delta-MoN (P63mc) by optB88-vdW => density of states N(E) averaged over approximately E_F ± 0.4 eV 0.387 states/eV per atom
Si2CGe (P3m1), +1% biaxial strain in the (0001) plane by GFN1-xTB (tight binding) => density of states N(E) averaged over approximately E_F ± 0.4 eV 0.093 states/eV per atom, total energy per atom referenced to zero strain 1.942 meV per atom, average in-plane normal stress (+ tensile, − compressive) 1.927 GPa
O4RuTi (P-421m), (100)-plane biaxial strain: +1%, cell clamped out of plane by DFT (LDA) => density of states N(E) averaged over approximately E_F ± 0.4 eV 0.497 states/eV per atom, total energy per atom referenced to zero strain 3.727 meV per atom, average in-plane normal stress (+ tensile, − compressive) 5.549 GPa
Ta2NbCo9 (R3m) by PW91 => density of states N(E) averaged over approximately E_F ± 0.4 eV 1.031 states/eV per atom
InSe4V (P3m1), ferromagnetic by PBE+D3(BJ) => density of states N(E) averaged over approximately E_F ± 0.4 eV 0.652 states/eV per atom, spin polarization around the Fermi energy -9.67 %, maximum spin magnetic moment on a single atom 0.940 μ_B
spinel CoNi2S4, under biaxial strain of +1% in the (100) plane by DFT (PBE) => density of states N(E) averaged over approximately E_F ± 0.4 eV 0.570 states/eV per atom, total energy per atom referenced to zero strain 1.659 meV per atom, average in-plane normal stress (+ tensile, − compressive) 1.890 GPa
TiVO4 (Pmc21) by DFT (PBEsol) => density of states N(E) averaged over approximately E_F ± 0.4 eV 0.238 states/eV per atom, spin polarization around the Fermi energy 72.32 %, maximum spin magnetic moment on a single atom 0.974 μ_B
pyrite PdSe2, uniaxial strain ε = -1.6% along [110] by DFT (PBEsol) => density of states N(E) averaged over approximately E_F ± 0.4 eV 0.580 states/eV per atom, total energy per atom referenced to zero strain 1.083 meV per atom, tension-positive uniaxial stress -1.121 GPa